crystal  symmetry  case  theory  remark  result
Hf0.5Zr0.5O2/SiO2/Si(001)  -  Si atom (bonded to 3 O at 1.65 to 1.66 Å and 1 Si at 2.49 Å; 1.4 Å from the defect's centre; 2.8 Å into the amorphous SiO2 from the Si/SiO2 interface at the channel's lower face) at an O vacancy (charge 0; 1.7 Å into the amorphous SiO2 from the SiO2/Hf0.5Zr0.5O2 interface nearest the channel's lower face) in a stack  HSE06 ΔSCF  atoms' shifts narrowly missed their lab check; one small model of the interface; the frozen core made Si's shifts 12% too large in test molecules  ΔEB(Si 2p) relative to the same atom in the defect-free system -0.67 eV
HfO2/SiO2 on Si0.75Ge0.25(001) pseudomorphically strained to Si  -  Si atom (bonded to 1 H at 1.48 Å, 2 Si at 2.33 Å and 1 Ge at 2.38 Å; bonded to the added H; 1.6 Å into the Si0.75Ge0.25 from the Si0.75Ge0.25/SiO2 interface at the channel's upper face) at a Si vacancy with added 3 H (charge +1; 2.9 Å into the Si0.75Ge0.25 from the Si0.75Ge0.25/SiO2 interface at the channel's upper face) in a stack  HSE06 ΔSCF  atoms' shifts narrowly missed their lab check; one small model of the interface; the alloy is an ordered stand-in; the frozen core made Si's shifts 12% too large in test molecules  shift in the silicon 2p core-electron binding energy from its mean inside the pristine Si0.75Ge0.25 0.07 eV
Si4O5N2 on Si(001)  -  Si atom (bonded to 1 H at 1.47 Å, 1 N at 1.71 Å and 2 Si at 2.33 to 2.35 Å; bonded to the added H; 1.2 Å into the Si from the interface) at interstitial H (charge -1; 0.1 Å into the amorphous Si4O5N2 from the interface) in a stack  r²SCAN ΔSCF on HSE06 geometries  atoms' shifts narrowly missed their lab check; one small model of the interface; the frozen core made Si's shifts 12% too large in test molecules  Si 2p XPS chemical shift from the mean binding energy inside the defect-free silicon 0.12 eV
hexagonal lanthanum sesquioxide  No. 164  Ge incorporated on the La sublattice complexed with Si incorporated on the La sublattice, charge 0, atom: Si with 4 O at 1.64 to 1.67 Å, part of the defect  HSE06 ΔSCF on r²SCAN geometries  such values missed their lab check; the frozen core may make Si's shifts 10 to 20% too large  Si 2p XPS chemical shift vs. Si on the La site (q = +1) -0.37 eV
amorphous SiO2 with a monoclinic HfO2(001) overlayer  -  Si atom (bonded to 5 O at 1.65 to 1.83 Å; 2.3 Å from the defect's centre; 1.1 Å into the amorphous SiO2 from the interface) at interstitial H (charge +1; 1.5 Å into the amorphous SiO2 from the interface) in a stack  r²SCAN ΔSCF on HSE06 geometries  atoms' shifts narrowly missed their lab check; one small model of the interface; the frozen core made Si's shifts 12% too large in test molecules  ΔBE(Si 2p) vs. the interior mean of defect-free amorphous SiO2 0.14 eV
nitrided SiO2 on (001) silicon  -  Si atom (bonded to 4 O at 1.61 to 1.63 Å; bonded to the added O; 5.7 Å into the amorphous SiO2 from the other interface) at a Si dangling bond (backed by three O) with added OH (charge 0; 5.4 Å into the amorphous SiO2 from the interface) in a stack  HSE06 ΔSCF  atoms' shifts narrowly missed their lab check; one small model of the interface; the frozen core made Si's shifts 12% too large in test molecules  ΔEB(Si 2p) relative to the same atom in the defect-free system 0.43 eV
GaN(1-100)–SiO2 interface structure  -  Si atom (bonded to 3 O at 1.57 to 1.85 Å and 1 N at 1.79 Å; 2.2 Å from the defect's centre; 0.7 Å into the amorphous SiO2 from the interface) at an O vacancy (charge +2; 1.4 Å into the amorphous SiO2 from the interface) in a stack  PBEsol ΔSCF on HSE06 geometries  atoms' shifts narrowly missed their lab check; one small model of the interface; the frozen core made Si's shifts 12% too large in test molecules; not converged with the cell's size  ΔEB(Si 2p) relative to the same atom in the defect-free system 1.84 eV; Si 2p ΔBE, initial-state part (with defect minus without, same atom) 2.14 eV
SiO2 on 4H-SiC(0001) and (000-1)  -  Si atom (bonded to 3 O at 1.64 to 1.66 Å and 1 Si at 2.59 Å; 1.9 Å from the defect's centre; 2.1 Å into the amorphous SiO2 from the interface at the Si face (0001) of 4H-SiC) at an O vacancy with added F (charge -1; 0.8 Å into the amorphous SiO2 from the interface at the Si face (0001) of 4H-SiC) in a stack  r²SCAN ΔSCF on HSE06 geometries  atoms' shifts narrowly missed their lab check; one small model of the interface; the passivant doesn't stay bonded at the defect; the frozen core made Si's shifts 12% too large in test molecules; includes this model's interface dipole  Si 2p binding energy shift with respect to the average in the interior of defect-free 4H-SiC 1.03 eV
Si3N4/GaN system (polar GaN orientations)  -  Si atom (bonded to 3 N at 1.71 to 1.79 Å; 1.6 Å from the defect's centre; 4.4 Å into the amorphous Si3N4 from the interface at the Ga face (0001) of GaN) at an N vacancy (charge +1; 3.4 Å into the amorphous Si3N4 from the interface at the Ga face (0001) of GaN) in a stack  r²SCAN ΔSCF on HSE06 geometries  atoms' shifts narrowly missed their lab check; one small model of the interface; the frozen core made Si's shifts 12% too large in test molecules  ΔEB(Si 2p) relative to the same atom in the defect-free system 0.05 eV
Si3N4 on the polar faces of Al0.25Ga0.75N  -  Si atom (bonded to 4 N at 1.65 to 1.86 Å; 3.3 Å from the defect's centre; 5.1 Å into the amorphous Si3N4 from the interface at the metal face (0001) of Al0.25Ga0.75N) at interstitial H (charge +1; 4.7 Å into the amorphous Si3N4 from the interface at the N face (000-1) of Al0.25Ga0.75N) in a stack  HSE06 ΔSCF  atoms' shifts narrowly missed their lab check; one small model of the interface; the frozen core made Si's shifts 12% too large in test molecules  ΔBE(Si 2p) vs. the interior mean of defect-free amorphous Si3N4 0.69 eV
wurtzite aluminium nitride  No. 186  Ga incorporated on the Al sublattice complexed with Si incorporated on the Al sublattice, charge +1, atom: Si with 4 N at 1.77 to 1.78 Å, part of the defect  r²SCAN ΔSCF  such values missed their lab check; the frozen core may make Si's shifts 10 to 20% too large  Si 2p XPS chemical shift vs. Si on the Al site (q = +1) -0.05 eV; initial-state Si 2p binding-energy shift with respect to the Si_Al defect with charge +1 -0.05 eV; Si 2p XPS shift due to final-state effects (referenced to silicon substituting for aluminum in the +1 charge state) 0.00 eV
epi-Si0.5Ge0.5 on (001) Si with no strain relaxation  -  Si atom (bonded to 3 Si at 2.35 to 2.48 Å; 2.1 Å from the defect's centre; 2.4 Å into the Si from the interface) at a Si vacancy (charge 0; 3.4 Å into the Si from the interface) in a stack  PBEsol ΔSCF on HSE06 geometries  atoms' shifts narrowly missed their lab check; one small model of the interface; the frozen core made Si's shifts 12% too large in test molecules; includes this model's interface dipole  shift in the silicon 2p core-electron binding energy from its mean inside the pristine Si0.5Ge0.5 -0.13 eV; initial-state (IS) core-level shift ΔEIS of Si 2p, with the mean binding energy inside the defect-free Si0.5Ge0.5 taken as zero 0.28 eV; core-hole screening term in the silicon 2p photoemission shift from the mean line inside the Si0.5Ge0.5 before the defect is introduced -0.41 eV
Al2O3/Si(001)  -  Si atom (bonded to 4 Si at 2.35 to 2.36 Å; 5.8 Å from the defect's centre; 7.2 Å into the Si from the interface) at interstitial H (charge -1; 7.4 Å into the Si from the interface) in a stack  HSE06 ΔSCF  atoms' shifts narrowly missed their lab check; one small model of the interface; the frozen core made Si's shifts 12% too large in test molecules  Si 2p XPS chemical shift from the mean binding energy inside the defect-free silicon -0.28 eV
beta-trisilicon tetranitride  No. 176  Ge incorporated on the Si sublattice complexed with the N vacancy, charge +3, on the N site with 3 Si at 1.73 Å, atom: Si with 3 N at 1.66 Å, 2.4 Å from the defect  r²SCAN ΔSCF  such values missed their lab check; the frozen core may make Si's shifts 10 to 20% too large  Si 2p core-level shift relative to the perfect crystal 2.09 eV; Si 2p BE shift due to initial-state effects, relative to the perfect lattice 2.21 eV; screening contribution to the Si 2p binding-energy shift with respect to the pristine crystal -0.12 eV
amorphous InGaZnO4 capped with amorphous SiO2 (model no. 2)  -  Si atom (bonded to 4 O at 1.58 to 1.72 Å; 2.9 Å from the defect's centre; 1.3 Å into the amorphous SiO2 from the interface) at an O vacancy (charge +2; 2.9 Å into the amorphous SiO2 from the interface) in a stack  HSE06 ΔSCF  atoms' shifts narrowly missed their lab check; one small model of the interface; includes a wider rearrangement of the stack; atoms move off their sites; the frozen core made Si's shifts 12% too large in test molecules; not converged with the cell's size  ΔBE(Si 2p) vs. the interior mean of defect-free amorphous SiO2 1.29 eV
SiO2 on Si3N4  -  Si atom (bonded to 4 N at 1.69 to 2.03 Å; 2.9 Å from the defect's centre; 5.2 Å into the amorphous Si3N4 from the other interface) at an N vacancy (charge +1; 5.8 Å into the amorphous Si3N4 from the interface) in a stack  HSE06 ΔSCF  atoms' shifts narrowly missed their lab check; one small model of the interface; atoms move off their sites; a lower structure may be missing; the frozen core made Si's shifts 12% too large in test molecules  ΔBE(Si 2p) vs. the interior mean of defect-free amorphous Si3N4 1.21 eV